First-principles data

Q: What does HISS give for a 2D sheet of monoclinic CuC4N2H4Cl2 (C2/m, #12) (3 layers)?
A: The ionization potential (IP) is 7.46 eV.

Task: estimate the GGA-PBEsol result for tetragonal LaPdGa5 (P4/mmm, #123).
Answer: electronic DOS in a window of about ±0.4 eV centered on the Fermi energy 0.416 states/eV per atom

Q: What does HSEsol give for tetragonal Zr2Ni2Sb(101) surface (P4/mbm, #127) (9.6 Å film)?
A: The electronic DOS in a window of about ±0.2 eV centered on the Fermi energy is 0.437 states/eV per atom.

Task: estimate the BLYP result for the (101) surface of Ca3La4 (I4/mmm) (3.7 Å film) (remark: doubtful: the cells may differ in a second way, such as a distortion that only some of them made, so their differences needn't come from the stated change).
Answer: vacuum work function 1.43 eV

Q: What does evGW0@r2SCAN give for the Ge_Si defect in cubic TaIrSi (F-43m, #216) (1 in 16)?
A: The theoretical largest energy gap near the Fermi level is 1.273 eV and the theoretical HOMO-LUMO gap is 1.273 eV.

Q: What does GGA-PBEsol give for BaCa3Au2O4Cl2 (Pm) (remark: doubtful)?
A: The effective mass of electrons is 0.68 m₀.

Q: What does HSE give for a neutral Rb vacancy (site 3 of 3) in FrRb3Se2 (P-4m2) (24-atom cell, from the pure elements) (remark: doubtful: it includes the strain energy of another functional's geometry)?
A: The formation energy is 2.85 eV.

Q: What does r²SCAN give for cubic PuGe3(111) surface (Pm-3m, #221) (9.7 Å film) (remark: not the ground state)?
A: The spin polarization P close to the Fermi level is 43.73 % and the max. atomic spin moment m_s is 5.061 μ_B.

Task: estimate the mBEEF result for the (110) surface of LaLu2AlO6 (Pmn21) (9.3 Å film) (remark: doubtful: it includes the strain energy of another functional's geometry).
Answer: surface energy σ 0.61 J m⁻²

Task: estimate the HSE result for ZrRh8Sb2 (Immm).
Answer: electronic DOS in a window of about ±0.4 eV centered on the Fermi energy 0.514 states/eV per atom

Task: estimate the HSE03 result for orthorhombic YRu2CP(100) surface (Cmcm, #63) (7.5 Å film).
Answer: vacuum work function 4.05 eV

Q: What does HSE give for the neutral Mo_Ga defect in tetragonal MoCoGa (I4mm, #107) (27-atom cell) (remark: doubtful)?
A: The net spin magnetisation per cell is 14.82 μ_B.

Task: estimate the r²SCAN result for monoclinic ordered InP0.6Sb0.4(100) surface (C2, #5) (4.8 Å film).
Answer: vacuum work function 4.17 eV

Task: estimate the LDA result for tetragonal RhPdZnGa(110) surface (P4mm, #99) (6.4 Å film).
Answer: vacuum work function 5.01 eV

Task: estimate the GGA-PBEsol result for tetragonal Hf4TiN4 (I4/m, #87).
Answer: electronic DOS in a window of about ±0.2 eV centered on the Fermi energy 0.462 states/eV per atom, Voigt–Reuss–Hill shear modulus 135.1 GPa, Hill Young's modulus E_H 341.4 GPa, elastic stiffness coefficient c11 419.5 GPa, elastic stiffness coefficient c12 144.9 GPa and elastic stiffness coefficient c13 141.0 GPa

Task: estimate the GGA-PBEsol result for cubic K3GaH6 (Fm-3m, #225).
Answer: ΔH_f -0.12 eV/atom